DFT results

- 2H-MoTe2 (P63/mmc) with Re on 2% of the Mo sites (2.6×10²⁰ cm⁻³), bulk layered crystal, periodic array of neutral dopants, at the undoped r2SCAN+rVV10 lattice, site symmetry mm2, no spin-orbit coupling: TASK on r2SCAN+rVV10 geometries (remark: not checked against measurements; another form is close in energy, and other methods may prefer it) energy of the conduction valley at K relative to the band edge (undoped host) 0.026 eV, change on doping in the energy of the conduction valley at K relative to the band edge -0.007 eV, depth of the valence valley at K below the valence band edge (undoped host) 0.038 eV, change on doping in the depth of the valence valley at K below the valence band edge -0.006 eV